First-principles data

| crystal | space group | system | functional | volume per atom [Å³/atom] |
|---|---|---|---|---|
| ZnSe0.071O0.929 | No. 186 | disordered solid solution | r2SCAN | 12.4 |